Computed values

formula, symmetry, case, method, remark, result, experimental value
antipolar orthorhombic zirconium(IV) oxide, -, for T = 300 K, r2SCAN meta-GGA, -, lattice thermal conductivity along the a axis 12 W/(m K); lattice contribution to the b-axis thermal conductivity 9.4 W/(m K); lattice thermal conductivity along the c axis 12 W/(m K), "ZrO2 (cubic, Fm-3m): thermal conductivity = 2.09 W/(m K) (ceramic, approximate); ZrO2 (phase not stated): thermal conductivity = 2.09 W/(m K) (ceramic, 293 K, 3-10% porosity)"
RbBS3, "P2_1/c, no. 14", for T = 600 K, r2SCAN meta-GGA, -, lattice heat conductivity 0.58 W/(m K); monoisotopic lattice thermal conductivity 0.59 W/(m K); κ_lat (grain size 100 nm) 0.55 W/(m K); thermal diffusivity due to phonons 0.35 mm²/s; C_V per unit volume 1.63 MJ/(m³ K); heat-capacity-weighted anharmonic linewidth-to-frequency ratio in percent 7.7, -
Mn2CaPN, "Cmcm, no. 63", for T = 300 K, r2SCAN meta-GGA, -, lattice thermal conductivity along the a axis 11 W/(m K); lattice contribution to the b-axis thermal conductivity 9.8 W/(m K); lattice thermal conductivity along the c axis 13 W/(m K), -
Ga8As7N, "F-43m, no. 216", for T = 300 K, r2SCAN meta-GGA, "metallic, and in good metals electrons carry most of the heat; the lattice part leaves out scattering by electrons, so may be too high", lattice heat conductivity 18 W/(m K); monoisotopic lattice thermal conductivity 18 W/(m K); κ_lat (grain size 100 nm) 8.1 W/(m K); thermal diffusivity due to phonons 10 mm²/s; C_V per unit volume 1.80 MJ/(m³ K); heat-capacity-weighted anharmonic linewidth-to-frequency ratio in percent 0.77, -
ZrPdF6, "R-3, no. 148", for T = 300 K, r2SCAN meta-GGA, -, lattice heat conductivity 3.2 W/(m K); monoisotopic lattice thermal conductivity 3.2 W/(m K); κ_lat (grain size 100 nm) 2.7 W/(m K); thermal diffusivity due to phonons 1.4 mm²/s; C_V per unit volume 2.30 MJ/(m³ K); heat-capacity-weighted anharmonic linewidth-to-frequency ratio in percent 4.4, -
ZrBa4As4, "P4_2/nmc, no. 137", for T = 300 K, r2SCAN+rVV10, -, lattice heat conductivity 1.3 W/(m K); monoisotopic lattice thermal conductivity 1.3 W/(m K); κ_lat (grain size 100 nm) 0.93 W/(m K); thermal diffusivity due to phonons 1.2 mm²/s; C_V per unit volume 1.14 MJ/(m³ K); heat-capacity-weighted anharmonic linewidth-to-frequency ratio in percent 2.2, -
AlNaSi2O6 jadeite, -, for T = 300 K, r2SCAN meta-GGA, -, lattice heat conductivity 8.8 W/(m K); monoisotopic lattice thermal conductivity 8.8 W/(m K); κ_lat (grain size 100 nm) 6.2 W/(m K); thermal diffusivity due to phonons 3.3 mm²/s; C_V per unit volume 2.64 MJ/(m³ K); heat-capacity-weighted anharmonic linewidth-to-frequency ratio in percent 1.4, "thermal conductivity = 5.611 W/(m K) (jadeite, 298 K)"
Y3ONS2, "C2/m, no. 12", for T = 300 K, r2SCAN meta-GGA, -, lattice thermal conductivity along the a axis 6.6 W/(m K); lattice contribution to the b-axis thermal conductivity 11 W/(m K); lattice thermal conductivity along the c axis 5.2 W/(m K), -
WHfSrO6, "P-31c, no. 163", for T = 600 K, r2SCAN meta-GGA, -, lattice heat conductivity 2.1 W/(m K); monoisotopic lattice thermal conductivity 2.1 W/(m K); κ_lat (grain size 100 nm) 1.8 W/(m K); thermal diffusivity due to phonons 0.78 mm²/s; C_V per unit volume 2.63 MJ/(m³ K); heat-capacity-weighted anharmonic linewidth-to-frequency ratio in percent 6.2, -
Al5As3S3, "Pmm2, no. 25", for T = 600 K, r2SCAN meta-GGA, -, lattice thermal conductivity along the a axis 14 W/(m K); lattice contribution to the b-axis thermal conductivity 5.5 W/(m K); lattice thermal conductivity along the c axis 8.4 W/(m K), -
FeMoGe, "F-43m, no. 216", for T = 600 K, r2SCAN meta-GGA, -, lattice heat conductivity 17 W/(m K); monoisotopic lattice thermal conductivity 18 W/(m K); κ_lat (grain size 100 nm) 12 W/(m K); thermal diffusivity due to phonons 6.1 mm²/s; C_V per unit volume 2.78 MJ/(m³ K); heat-capacity-weighted anharmonic linewidth-to-frequency ratio in percent 0.98, -
V2MnSe4, "C2/m, no. 12", for T = 300 K, r2SCAN meta-GGA, -, lattice heat conductivity 4.3 W/(m K); monoisotopic lattice thermal conductivity 4.4 W/(m K); κ_lat (grain size 100 nm) 3.2 W/(m K); thermal diffusivity due to phonons 2.2 mm²/s; C_V per unit volume 1.94 MJ/(m³ K); heat-capacity-weighted anharmonic linewidth-to-frequency ratio in percent 1.3, -
BiSiTe3, R-3, at 600 K, r2SCAN+rVV10, -, lattice heat conductivity 1.0 W/(m K); monoisotopic lattice thermal conductivity 1.0 W/(m K); κ_lat (grain size 100 nm) 0.79 W/(m K); thermal diffusivity due to phonons 0.86 mm²/s; C_V per unit volume 1.21 MJ/(m³ K); heat-capacity-weighted anharmonic linewidth-to-frequency ratio in percent 3.9, -
CrScZnO4, "Imma, no. 74", for T = 600 K, r2SCAN+U, -, lattice heat conductivity 11 W/(m K); monoisotopic lattice thermal conductivity 11 W/(m K); κ_lat (grain size 100 nm) 6.2 W/(m K); thermal diffusivity due to phonons 3.0 mm²/s; C_V per unit volume 3.46 MJ/(m³ K); heat-capacity-weighted anharmonic linewidth-to-frequency ratio in percent 2.4, -
Cd4Te3Se, P-43m, at 300 K, r2SCAN+rVV10, -, lattice heat conductivity 3.4 W/(m K); monoisotopic lattice thermal conductivity 3.4 W/(m K); κ_lat (grain size 100 nm) 1.8 W/(m K); thermal diffusivity due to phonons 2.8 mm²/s; C_V per unit volume 1.22 MJ/(m³ K); heat-capacity-weighted anharmonic linewidth-to-frequency ratio in percent 3.1, -
double perovskite SmSr2SbO6, -, for T = 600 K, r2SCAN meta-GGA, -, lattice thermal conductivity along the a axis 1.7 W/(m K); lattice contribution to the b-axis thermal conductivity 1.6 W/(m K); lattice thermal conductivity along the c axis 1.6 W/(m K), -